DFT results

r²SCAN+rVV10 with HSE06 band edges run on C2/m Zn2V2O7(110) on P63/mmc Al5C3N(0001) finished: valence offset (film less substrate) = -2.59 eV, conduction offset (film less substrate) = -1.44 eV